Crystal, Symmetry, System, Method, Remark, Result
the reaction SiCl3N(CH3)2* → N(CH3)2* + SiCl3* on Si/Ti-terminated C54-TiSi2(131) (axes a < b < c), -, -, rev-vdW-DF2, not checked against measurements, reaction energy (each species adsorbed separately) -1.52 eV
α-cristobalite SiO2(101) with 4.9 single silanols per nm², -, "band of the Si-O stretch of OH bonded to Si (mixed with the motion of the slab's own bonds; the higher in wavenumber of 2 such; one mode per cell) at the reacting site after the step O-H* + SiMe2(NMe2)2 → O-SiMe2(NMe2)* + HNMe2, 1.6 nm² cell", GGA-PBEsol, not checked against measurements; the product may have lower forms, "infrared intensity (per cell, field normal to the surface) 43 km/mol"
gas-phase dissociative ionization e⁻ + Ga(NEt2)2 → Ga(NEt2)⁺ + NEt2 + 2 e⁻, -, -, B2GP-PLYP-D3(BJ)//ωB97X-D3(BJ), not checked against measurements, thermochemical threshold energy at 0 K 8.34 eV
"bare Si(100), with buckled dimers (p(2×2))", -, "surface Si atom (bonded to 3 Si, and to In of the adsorbate; 0.3 Å below the adsorbate-free surface's top heavy atom; one of 2 alike) beside reacted InMe3 (split into CH3In (on Si) and 2 × CH3 (on Si)), coverage 0.85 per nm²", r2SCAN on r2SCAN+rVV10 geometries, other products may be lower, "Bader charge of Si (ground state) -0.19 e; Bader charge of Si (with the core hole, counting its charge) -1.27 e"
Si-O bond breaking by HF₂⁻(aq) in SiO₂ modeled as a SiF₃-OSiF₃ cluster, -, "3 added explicit waters, c(etchant) = 1 mol/L, along the associative path", ωB97M-V/SMD//B3LYP-D4, this method missed its lab check, "Gibbs energy of the reactant complex relative to the separated reactants (25 °C) 2.8 kJ/mol; Gibbs energy of the first intermediate relative to the separated reactants (adduct, 25 °C) -22.7 kJ/mol; Gibbs energy of the second transition state relative to the separated reactants (Si-F forms and 4 H transfers, 25 °C) -1.6 kJ/mol; Gibbs energy of the second intermediate relative to the separated reactants (adduct, 25 °C) -52.7 kJ/mol; Gibbs energy of the third transition state relative to the separated reactants (Si-O breaks, 25 °C) -26.7 kJ/mol; Gibbs energy of the third intermediate relative to the separated reactants (adduct, 25 °C) -39.2 kJ/mol"
the reaction AlH3I* → AlH3* + I* on Cu(111), -, -, harmonic transition-state theory on rev-vdW-DF2, this method missed its lab check on barriers, "log10 of the backward rate constant in s⁻¹ (300 °C, per site at unit coverages) 10.6"
Ag_6 cluster on the clean α-Al₂O₃(0001) surface, -, "lowest-energy 2D structure, lying flat", r2SCAN+rVV10, the flat form isn't level, shortest Ag-Ag distance within the cluster 2.68 Å; shortest distance to a surface O atom 2.47 Å; net Bader charge on the cluster -0.02 e; net Hirshfeld spin moment on the cluster 0.0 μB; adhesion energy against the free cluster frozen in this shape (positive if bound) 4.56 eV
180° domain wall on the (314̄0) plane in wurtzite GaN, -, "kinked IDB*, kink spacing 3½ cells, migrating by kink motion, -1% biaxial strain perpendicular to the polar axis", r2SCAN+rVV10, not checked against measurements; small changes of the gap are unreliable, "calculated band gap (of a single domain, on the supercell's k-mesh) 2.4 eV; calculated band gap (with the walls, on the supercell's k-mesh) 2.5 eV; valence band edge relative to a single domain's -0.02 eV; conduction band edge relative to a single domain's 0.04 eV"
4-atom Mo cluster on the Co(0001) surface, -, "lowest-lying isomer found, unreacted with the support", r2SCAN+rVV10, this method missed its lab check, binding energy per atom against isolated adatoms (positive if bound) 1.12 eV; energy to detach one atom as an isolated adatom 1.64 eV; energy per atom relative to the bulk metal 1.49 eV; binding energy per atom against free atoms (positive if bound) 4.50 eV; energy to split into adsorbed clusters of 2 and 2 atoms 1.77 eV
"Hf₀.₅Zr₀.₅O₂:(Al,Ta) in the polar Pca2₁ phase, on 12.5% and 12.5% of cation sites respectively", -, "no applied stress, Hf₁₂Zr₁₂Al₄Ta₄O₆₄ quasirandom supercell (one configuration), homogeneous reversal via polar-spacer layer interchange", r2SCAN+rVV10, -, mean travel of the anions relative to the cations 0.394 Å; effective charge of an anion over its travel -1.92 e
"Er-doped m-ZrO₂ (P21/c), 6.25 cat% Er, with 1.56% compensating O vacancies", -, "unstressed, disorder represented by a single Zr₃₀Er₂O₆₃ quasirandom cell", GGA-PBEsol, -, mean static permittivity (at fixed strain) 20.1; lowest principal static permittivity (at fixed strain) 17.0; middle principal static permittivity (at fixed strain) 20.8; highest principal static permittivity (at fixed strain) 22.6
the reaction Ni(PF3)4(g) + 2 SiH2I2(g) → NiSi2(s) + 4 PF3(g) + 4 HI(g), -, -, optB88-vdW//rev-vdW-DF2, "this method missed its lab check, putting depositions too far uphill", electronic reaction energy 3.51 eV; reaction free energy with each gas at 1 bar (200 °C) -0.23 eV; reaction free energy with each gas at 1 bar (300 °C) -0.92 eV; reaction free energy with each gas at 1 bar (400 °C) -1.60 eV
4H-SiC, -, "Ir on the Si site, at the h site of Si, total magnetic moment 0 μ_B for q = +1 and 1 μ_B for q = 0", HSE06 hybrid DFT, -, transition level above valence band (+1/0) 1.77 eV; transition level below conduction band (+1/0) 1.37 eV
reactant complex of the gas-phase reaction HfCp2Cl2 + SiH(OSiH3)3 → Hf(Si(OSiH3)3)Cp2Cl + HCl, -, singlet; second reactant: a molecular model of a hydride; surface modeled: silica, ωB97X-D3(BJ), -, entropy at 298 K and 1 bar relative to the separated reactants -183.6 J/(mol K); total Hirshfeld charge on the first reactant's atoms 0.11 e
gaseous Ru(CO), -, name: carbonylruthenium, binary-encounter-Bethe (BEB) theory on Hartree-Fock orbitals with an ωB97M-V threshold, not checked against measurements; Hartree-Fock's electronic state may differ from DFT's, "electron-impact ionization rate coefficient (Maxwellian electrons, kT = 2 eV) 6.6e-16 m³/s; electron-impact ionization rate coefficient (Maxwellian electrons, kT = 3 eV) 3.8e-15 m³/s; electron-impact ionization rate coefficient (Maxwellian electrons, kT = 5 eV) 1.8e-14 m³/s; electron-impact ionization rate coefficient (Maxwellian electrons, kT = 10 eV) 7.6e-14 m³/s"
F-43m InP host with selenium incorporated at 3.7% of the phosphorus lattice positions (7.3×10²⁰ cm⁻³), -, "without spin-orbit coupling, r2SCAN+rVV10 cell size and shape kept as before doping, periodically spaced neutral dopants", TASK on r2SCAN geometries, not checked against measurements, Fermi level above the conduction band edge (undoped host with as many electrons in rigid bands) 0.762 eV; density of states at the Fermi level (undoped host with as many electrons in rigid bands) 4.3e+21 per eV per cm³
antipolar orthorhombic Pbca Hf₀.₅Zr₀.₅O₂ with cation fractions of 3.12% lanthanum and 3.12% tantalum, -, "unstressed, disorder represented by a single Hf₁₅Zr₁₅LaTaO₆₄ quasirandom cell", r2SCAN+rVV10, not checked against measurements, shortest edge of the pseudocubic cell 5.029 Å; middle edge of the pseudocubic cell 5.081 Å; longest edge of the pseudocubic cell 5.249 Å
wurtzite GaN with 6.25% Ca on the cation sublattice compensated by V_N on 2.08% of N sites, -, "unstressed, disorder represented by a single Ga₄₅Ca₃N₄₇ quasirandom cell", HSE06 hybrid DFT, not checked against measurements, static permittivity perpendicular to c (at fixed strain) 9.66; static permittivity along c (at fixed strain) 10.86
rutile (100) TiO₂/SiO₂ SL, -, "sublayers of 7 and 1 cation planes, respectively, stress-free P2/m structure", GGA-PBEsol, not checked against measurements, "lowest zone-center optical phonon (48-atom cell, no LO-TO splitting) 66 cm-1; highest zone-center optical phonon (48-atom cell, no LO-TO splitting) 852 cm-1"
the first transition state in the aqueous cleavage of the Si-O bond of Si(CH(CH3)2)(OH)2-OSiH3 (a cluster model of a low-k film or a silane's monolayer) by HF, -, "3 further explicit waters, etchant at 1 mol/L, associative path; at this point: Si-F forms and H transfer", B3LYP-D4/C-PCM, -, Si-O distance (bond to the leaving group) 1.704 Å; magnitude of the imaginary frequency 145 cm-1; Si-F distance (forming bond) 2.118 Å; angle between the forming bond and the bond to the leaving group 173 degrees
metathesis reaction TiCl₄ + SiH₂I₂ → TiCl₃I + SiH₂ClI in the gas phase, -, -, transition-state theory with Eckart tunneling on r2SCAN-D4//ωB97X-D3(BJ), not checked against measurements, "log10 of the rate constant in cm³ molecule⁻¹ s⁻¹ (100 °C, high-pressure limit) -29.0; log10 of the rate constant in cm³ molecule⁻¹ s⁻¹ (200 °C, high-pressure limit) -26.0; log10 of the rate constant in cm³ molecule⁻¹ s⁻¹ (300 °C, high-pressure limit) -24.0; log10 of the rate constant in cm³ molecule⁻¹ s⁻¹ (400 °C, high-pressure limit) -22.6"
wurtzite-phase Al₀.₆₇Sc₀.₃₃N(0001) layer between two aluminum (111) contacts held at the same potential, -, "8 cation planes thick, ordered alloy with zigzag chains of the rarer cation, fcc Al strained to fit the film, abrupt single-domain model, with 1/3 O added for each outermost cation at its top interface, polarized away from the top interface", PBEsol with a finer k-mesh on r2SCAN+rVV10 geometries, not checked against measurements; an electrode reconstructed; an electrode reconstructed in the reference capacitor; includes any change in the interface's reconstruction, "energy change from the stoichiometric interface (relative to O2 at 0 K, uncorrected) -4.14 eV per O added"
Si₂H₆ on Rh(111) with 4.0 preadsorbed Cl atoms per nm², -, 1.01 nm² surface supercell, rev-vdW-DF2, this method missed its lab check on clean surfaces; it may split as it lands, adsorption energy (negative if bound) -0.65 eV
InGaZnO₄ in the amorphous phase, -, "O atom (bonded to 1 In, 1 Ga and 2 Zn at 1.82 to 2.48 Å), no defects, quench #4", LAK on r2SCAN geometries, such values missed their lab check; a learned potential made the glass, quadrupole coupling C_Q of ¹⁷O -2.10 MHz
the gas-phase ion-pair formation e⁻ + Et2S2 → CH3CH2SS⁻ + C2H5⁺ + e⁻, -, parent molecule: diethyl disulfide, r2SCAN-D4//ωB97X-D3(BJ), not checked against measurements, thermochemical threshold energy at 0 K 8.86 eV
amorphous La2Si2O7, -, "reaction Si-O + H2O → Si-OH + H-O of one molecule with one Si-O bond, at one 1.62 Å bond picked for a low product, with the attacked Si bonded to 4 O, and the leaving O to 1 Si and 2 La at angles of 100° and 145° to the bond", rev-vdW-DF2 on r2SCAN+rVV10 geometries, the same calculation in r2SCAN+rVV10 missed its lab check on reaction energies; a learned potential made the glass; other bonds change too; the search is unsure in glasses with a metal, "reaction energy (from the free gas and the empty glass, negative if favourable) -1.16 eV"
bare Ru(0001), -, "bis(2,4-dimethylpentadienyl)ruthenium adsorbed on a full inhibitor layer of (dimethylamino)trimethylsilane (bound by SiMe3(NMe2) → SiC5H14N* + ½ H2; 1.9 per nm²), less one molecule per cell,, 1.57 nm² cell", rev-vdW-DF2//r2SCAN+rVV10, "not checked against measurements; the inhibitors move aside, over an unknown barrier", molecular adsorption energy (negative if bound) -1.58 eV
SiF3I adsorbed on Si-terminated IrSi(011) (axes b < a < c), -, -, detailed balance with unit sticking on r2SCAN+rVV10//rev-vdW-DF2, the same calculation in rev-vdW-DF2 missed its lab check on binding energies, log10 of the desorption rate constant in s⁻¹ (200 °C) 11.3; log10 of the desorption rate constant in s⁻¹ (300 °C) 12.1; log10 of the desorption rate constant in s⁻¹ (400 °C) 12.6
an isolated pair of neutral N and Si atoms, -, "lowest electronic state found, relative to the separate atoms", scalar-relativistic ωB97M-V, not checked against measurements, interaction energy (0.1 Å apart) 7484.2 eV; interaction energy (0.125 Å apart) 5257.7 eV; interaction energy (0.2 Å apart) 2359.2 eV; interaction energy (0.25 Å apart) 1540.9 eV; interaction energy (0.3 Å apart) 1039.4 eV; interaction energy (0.35 Å apart) 717.3 eV
reaction Al(CH3CH(CH2)CH3)3(g) + 1/2 [NiCl2]2(g) → Ni(s) + Al(CH3CH(CH2)CH3)Cl2(g) + 2 CH3C(CH2)CH3(g) + H2(g), -, -, ωB97M(2) with measured sublimation enthalpies, the same calculation in ωB97M-V missed its lab check, reaction enthalpy at 298 K -1.27 eV
amorphous In-Ga-Zn oxide (In:Ga:Zn = 2:1:2), -, "In atom (bonded to 5 O; 2.54 Å from the defect) at an O vacancy (charge +2; the missing O was bonded to 3 In; nearest metals In at 2.5 Å, In at 2.5 Å, In at 2.5 Å, In at 3.3 Å and Zn at 3.4 Å)", r2SCAN meta-GGA, "such values missed their lab check, which had only other elements; a learned potential made the glass; includes a lasting rearrangement of the glass", quadrupole coupling C_Q of ¹¹⁵In 199 MHz; field-gradient asymmetry η 0.20
rock-salt TiN, Fm3̄m, "V_Ti-mediated Pd_Ti diffusion, path: the lowest for long-range travel", GGA-PBEsol, a rival form or path lies close; not checked against measurements, migration barrier at a hydrostatic volume change of -1.5% 3.163 eV; migration barrier at a hydrostatic volume change of +1.5% 2.875 eV; migration barrier at +2% biaxial strain in the (001) plane in the most favourable orientation 2.661 eV